DFT results

Q: What does BLYP give for rhombohedral InBiTe2 (R-3m, #166)?
A: The ΔH_f is -0.32 eV/atom.

Task: estimate the GAM result for trigonal Ti3Mn3O (P31m, #157) (1:1 superlattice) (remark: doubtful: it includes the strain energy of another functional's geometry).
Answer: ΔH_f -0.36 eV/atom

Task: estimate the HSE06 result for tetragonal BiTaO4 (I4_1/amd, #141).
Answer: ΔH_f -2.13 eV/atom

Task: estimate the rev-vdW-DF2 result for monoclinic PbSnTeSe (Cm, #8).
Answer: ΔH_f -0.39 eV/atom